Calculations on BN (boron nitride) (space group P-6m2) (+3% uniaxial strain along [1-100]) with HSE06 hybrid DFT yield an average electron effective mass of 0.70 m_e.
Calculations on Ag3P11 (space group Cm) (+2% biaxial strain in the (100) plane, other dimensions held) with DFT (PBEsol) yield a threshold energy for strong absorption (10 per micrometer) of 1.683 eV, a R at 589 nm of 42.82 %, a n(589 nm) of 4.421, an extinction coefficient k at 589 nm of 1.242, a n(193 nm) of 1.704 and an extinction coefficient k at 193 nm of 2.291.